Within hybrid DFT (HSE06), Ca at the La position in rhombohedral perovskite LaAlO3 (most stable geometry for each charge state) (remark: rough, as the host's stress is far from linear; the supercell may bias an open shell's anisotropy; it may have changed its form; not checked against measurements) is found to have a CTL (+1/0) from the valence band edge at +1% strain, [100] uniaxial loading, most favourable orientation of 0.116 eV.